Calculated properties

crystal, symmetry, system, functional, remark, result
"H-transfer step from adsorbed SiH₃Cl to the W(110) surface, SiH₃Cl* → SiH₂Cl* + H*", -, -, optB88-vdW//rev-vdW-DF2, the same calculation in rev-vdW-DF2 missed its lab check; it probably has a faster way to split, activation energy from the adsorbed reactant 0.02 eV; transition-state energy relative to the gas-phase reactant -2.49 eV
wurtzite GaN, P63mc, "Mg on Ga's site next to O on N's site, charge 0, atom: N with 3 Ga at 1.91 to 1.92 Å and 1 Mg at 2.01 Å, 2.0 Å from the defect", PBEsol ΔSCF on r2SCAN geometries, such values missed their lab check, N 1s core-level shift (CLS) referenced to the ideal bulk crystal -0.64 eV
"shorted SrRuO₃(001)/PbTiO₃(001)/SrRuO₃(001) MFM stack (tetragonal P4mm ferroelectric, SrO electrode termination)", -, "17 cation planes thick, ending in TiO2, cubic perovskite SrRuO3 strained to fit the film, abrupt single-domain model, with Sn in place of all the outermost cations at its top interface, polarized toward the top interface", r2SCAN+rVV10, "the same calculation in HSE06 missed its lab check; sensitive to spin; a band edge is near the Fermi level in r2SCAN+rVV10, so carriers may spill into the film", electron barrier height for polarization directed away from the interface 1.31 eV; Schottky barrier for electrons ΦBn (P toward the contact) 0.05 eV; hole barrier Φh at the interface with negative bound polarization charge 0.59 eV; hole barrier height for polarization directed toward the interface 1.85 eV
Ge substituting for one Cu atom at a depth of 5.4 Å in Cu(100), -, -, BEEF-vdW on rescaled rev-vdW-DF2 geometries, the same calculation in rev-vdW-DF2 missed its lab check on pure metals, "E_sub (Ge replacing Cu, solid Ge and Cu as references) 0.01 eV"
gas-phase ion-pair formation e⁻ + AlCl(NMe2) → Al(NMe2)⁺ + Cl⁻ + e⁻, -, -, r2SCAN-D4//ωB97X-D3(BJ), not checked against measurements, thermochemical threshold Eth(0 K) 7.76 eV
half-Heusler MgCuSb, F-43m, r2SCAN structure, HSE06 + Boltzmann transport with a constant mean free path, not checked against measurements, "transverse orbital magnetoresistance Δρ/ρ at Bλ = 100 T nm (averaged over three axes) 2.8 %; transverse orbital magnetoresistance Δρ/ρ at Bλ = 1000 T nm (averaged over three axes) 110 %; orbital contribution to the longitudinal magnetoresistance at Bλ = 100 T nm, averaged over x, y and z 1.7 %; orbital contribution to the longitudinal magnetoresistance at Bλ = 1000 T nm, averaged over x, y and z 24 %"
"I loss from cyclo[CH(SiI)CHCHCHCH]* to the surface, giving cyclo[CH(Si)CHCHCHCH]* + I*, on Co/Si-terminated CoSi(100)", -, -, RPBE//rev-vdW-DF2, -, activation energy from the adsorbed reactant 0.51 eV
cubic LuCu₅, -, relaxed using the r2SCAN functional, HSE06 + Boltzmann transport with a constant mean free path, the same calculation in r2SCAN missed its lab check, low-field ordinary Hall constant at 295 K (positive if hole-like) 0.783 ×10⁻¹⁰ m³/C
YPd₂Al intermetallic, P6₃/mmc, relaxed using the r2SCAN functional, r²SCAN, -, vF (Fermi-surface average) 6.36 ×10⁵ m/s
Ti(CH₃)Cl₃ on the Si-terminated C49-TiSi₂(021) surface (a < c < b), -, -, optB88-vdW//rev-vdW-DF2, the same calculation in rev-vdW-DF2 missed its lab check, "adsorbate binding energy (negative = attractive) -0.57 eV; formation energy relative to Ti(s), CH₄(g), HCl(g) and H₂(g) -3.74 eV"
*SiF₃CH₃ → *SiF₂CH₃ + *F on Mo₃Si(110) (Si-terminated), -, -, rev-vdW-DF2, this method missed its lab check, activation energy from the adsorbed reactant 0.91 eV; transition-state energy relative to the gas-phase reactant 0.59 eV
an isolated pair of neutral P and Cr atoms, -, "lowest electronic state found, relative to the separate atoms", scalar-relativistic ωB97M-V, not checked against measurements, two-body interaction energy at 0.5 Å separation 761.7 eV; two-body interaction energy at 0.6 Å separation 450.3 eV; two-body interaction energy at 0.7 Å separation 282.4 eV; two-body interaction energy at 0.8 Å separation 172.7 eV; two-body interaction energy at 0.9 Å separation 104.0 eV; two-body interaction energy at 1 Å separation 63.54 eV
the reaction cyclo[CH2CH2CH2CH2CHCH]* → cyclo[CH2CH2CH2CHCHCH]* + H* on Al-terminated Al3Ti(110), -, -, r2SCAN+rVV10//rev-vdW-DF2, the same calculation in rev-vdW-DF2 missed its lab check, activation energy from the adsorbed reactant 1.15 eV; transition-state energy relative to the gas-phase reactant 0.56 eV
a-In-Ga-O (cation ratio In:Ga = 1:2), -, "O atom (bonded to 3 Ga at 1.84 to 2.08 Å), defect-free, melt-quenched sample 2", r2SCAN with semicore states, such values missed their lab check; a learned potential made the glass, ¹⁷O QCC (C_Q) 5.66 MHz
acac* + CH₃OH* → Hacac* + CH₃O* on Ru(10-11), -, "Hacac: acetylacetone (enol), acac: acetylacetonate", optB88-vdW//rev-vdW-DF2, the same calculation in rev-vdW-DF2 missed its lab check, reaction barrier referenced to the separately adsorbed reactants 0.41 eV
aqueous-phase hydrolysis of the Si-O linkage by water in the Si(OH)₂F-OSiH₃ cluster representing SiO₂, -, "+3 explicit H2O, pure H2O, associative, not the lowest path found", ωB97M-V/C-PCM//B3LYP-D4, this method missed its lab check, "free energy of activation ΔG_act (25 °C, max. rise from reactants or any prior minimum) 74.6 kJ mol⁻¹"
bare Rh(111), -, "S atom (bonded to 4 F, and to 2 Rh of the surface) of intact adsorbed SF4, coverage 1.01 per nm²", RPBE ΔSCF on r2SCAN+rVV10 geometries, not checked against measurements, EB(S 2p3/2) + Φ(adsorbate-free surface) − EB(S 2p3/2 of S bonded to 4 F in gas-phase SF₄) -5.37 eV
hydrogenated amorphous silicon carbide (SiC:H) with 42% H (modelled as Si40C44H60), -, "one triplet O2 molecule, at one cell's bottleneck, centred 1.46 Å from the nearest atom of the undisturbed glass, closest contact O to H 2.11 Å, at the transition state", r2SCAN+rVV10, "the glass is a bond-switching model; the search can miss sites where the gas takes an electron or reacts; the gas is partly an ion, which semilocal DFT favours; another electronic state may be lower", highest harmonic eigenfrequency of the guest with the glass immobilised 1310 cm-1; 2nd highest harmonic frequency of the guest (host atoms fixed) 290 cm-1; harmonic wavenumber ν̃ of the 3rd highest guest mode in a rigid glass matrix 270 cm-1; 4th highest harmonic eigenfrequency of the guest with the glass immobilised 220 cm-1; 5th highest harmonic eigenfrequency of the guest with the glass immobilised 190 cm-1
(110) SrO/BaO superlattice in the rock-salt structure, -, "2 and 1 cation planes in turn, stress-free, space group Immm", r2SCAN+rVV10, not checked against measurements, fraction of O character at the top of the valence band 0.87; fraction of Ba character at the top of the valence band 0.12; Sr-projected weight of the conduction band edge 0.66; Ba-projected weight of the conduction band edge 0.32
bare a-InGaZnO₄ surface, -, "F atom (in a molecule with no bond to the surface; bonded to H; donating an H bond to O) of intact adsorbed HF, adsorbed at an areal density of 0.86/nm²", r2SCAN ΔSCF on r2SCAN+rVV10 geometries, "its lab check passed, but had no case like this; one small patch, and a learned potential made the glass; at best metastable, as a reacted form is lower", "F 1s binding energy (referenced to the vacuum level of the adsorbate-free surface, calibrated to one measured line) 690.79 eV"
single iron adatom on suspended monolayer GaSe without defects, -, -, rev-vdW-DF2 on r2SCAN+rVV10 geometries, not checked against measurements; a trap on the path costs more to leave, through-sheet diffusion barrier from where the atom lands 0.10 eV
c-Si, -, "substitutional sulfur atom paired with a substitutional selenium atom, charge 0, atom: Se with 3 Si at 2.41 to 2.42 Å, part of the defect", PBEsol ΔSCF on r2SCAN geometries, "such values missed their lab check, which had only other elements; one k-point can split like atoms by about 0.3 eV; less sure, as charge may have moved towards the hole", Se 3d core-level binding energy shift relative to substitutional Se on the Si site in charge state 0 -0.46 eV
surface step Si₃H₈(ads) → SiH₃SiH₂SiH₂(ads) + H(ads) on CsCl-structured RuSi(110) with mixed Ru/Si termination, -, -, r2SCAN+rVV10//rev-vdW-DF2, the same calculation in rev-vdW-DF2 missed its lab check; an adsorbate has partly split; the surface itself rearranges; it probably has a faster way to split, activation energy from the adsorbed reactant 0.78 eV
the aqueous cleavage of the Si-O bond of Si(OSiH3)(OH)2-OSiH3 (a cluster model of SiO2) by HF with H3O⁺, -, "3 further explicit waters, etchant at 1 mol/L, its parts already together, associative path", ωB97M-V/SMD//B3LYP-D4, this method missed its lab check, ΔE‡_elec(gas) contribution to ΔG‡ (25 °C) -41.8 kJ mol⁻¹; continuum solvation correction ΔΔG_solv to the free-energy barrier at 25 °C 28.4 kJ mol⁻¹; ΔZPE term of the free-energy barrier ΔG‡ at 25 °C 17.5 kJ mol⁻¹; thermal enthalpy term in the activation free energy at 25 °C -4.7 kJ mol⁻¹; entropy correction (-TΔS) to the Gibbs activation energy at 25 °C 68.2 kJ mol⁻¹
baddeleyite (ZrO₂), -, "substitutional bismuth impurity at the zirconium site, global-minimum configuration found for each charge state", HSE06, not checked against measurements, "lowest principal value of the force dipole tensor at defect charge q = -1, Fermi level at the top of the valence band (positive when it dilates the crystal) 11.0 eV; intermediate principal value of the elastic dipole tensor (positive = expansive) for charge state -1, Fermi level at the VBM 15.2 eV; largest principal value of the elastic dipole tensor in charge state -1 with the Fermi level at the VBM (positive for lattice expansion) 18.6 eV"
gas-phase reaction Si(NHEt)(NMe2)3 → SiH(NMe2)3 + HN=CHMe, -, -, transition-state theory on CCSD(T)//PBE0-D3(BJ), not checked against measurements, log10 k_uni (s⁻¹) in the high-pressure limit at 200 °C -23.1; log10 k_uni (s⁻¹) in the high-pressure limit at 300 °C -16.8; log10 k_uni (s⁻¹) in the high-pressure limit at 400 °C -12.4
the gas-phase dissociative ionization e⁻ + HfCl3(OSiH3) → HfCl3⁺ + SiH3O + 2 e⁻, -, -, r2SCAN-D4//ωB97X-D3(BJ), not checked against measurements, thermochemical threshold Eth(0 K) 13.70 eV
wurtzite GaN alloyed with In at 25% of the cation sites, -, "zero pressure, one Ga₃₆In₁₂N₄₈ SQS", r²SCAN, the same calculation in HSE06 missed its lab check, calculated bandgap (counting any defect levels) 1.5 eV
gas-phase reaction W(NtBu)2Cl2 → W(NtBu)2Cl + Cl, -, -, a collision-limit estimate on PBE0-D3(BJ), not checked against measurements, common logarithm of an upper bound on the high-pressure-limit rate constant in s⁻¹ at 200 °C -30.9; common logarithm of an upper bound on the high-pressure-limit rate constant in s⁻¹ at 300 °C -22.3; common logarithm of an upper bound on the high-pressure-limit rate constant in s⁻¹ at 400 °C -16.4
β-Si3N4, P63/m, "interstitial Fe, charge -2, spin 1, about Cs symmetry, nucleus: Si with 4 N at 1.80 to 1.82 Å and 1 Fe at 2.42 Å, 2.42 Å from the atom with the most spin", r2SCAN on HSE06 geometries, the isotropic part lacks core polarization, isotropic ²⁹Si hyperfine parameter A_iso 35.9 MHz; anisotropic HF interaction constant b for ²⁹Si (defined by A∥ = a + 2b) 1.47 MHz
"O-transfer step from adsorbed PF₂O to the Mo(110) surface, PF₂O* → PF₂* + O*", -, -, r2SCAN+rVV10//rev-vdW-DF2, the same calculation in rev-vdW-DF2 missed its lab check, activation energy from the adsorbed reactant 0.61 eV
gaseous WOBr2, -, 10 Pa diluted in 100 Pa N₂, unimolecular rate theory on ωB97M-V//PBE0-D3(BJ), this method missed its lab check on main-group rates; a ground state's spin is unsure, log10 of an upper bound on the total one-step unimolecular decomposition rate in s⁻¹ at 100 °C -39.1; log10 of an upper bound on the total one-step unimolecular decomposition rate in s⁻¹ at 200 °C -28.2; log10 of an upper bound on the total one-step unimolecular decomposition rate in s⁻¹ at 300 °C -21.2; log10 of an upper bound on the total one-step unimolecular decomposition rate in s⁻¹ at 400 °C -16.3